First-principles data

Crystal, Symmetry, Theory, Remark, Result
tetragonal Ac2NiMnO6, "I4/m, No. 87", r²SCAN+U, -, magnetization 0.48 T
triclinic Ni5In2Si6O20, "P-1, No. 2", r²SCAN+U, the magnetic order is undecided, magnetization 0.07 T; energy of the lowest non-ferromagnetic order relative to the ferromagnetic state -0.5 meV per magnetic atom